With r²SCAN ΔSCF on r²SCAN+rVV10 geometries, we obtain for a Cl atom (bonded to Cl) of intact adsorbed Cl2 on pristine GaAs (110) facet (surface coverage 0.74 nm⁻²) (remark: not checked against measurements; at best metastable, as a reacted form is lower) an initial-state part of the Cl 2p3/2 shift (relative to Cl bonded to Cl in gaseous Cl2) of -2.15 eV.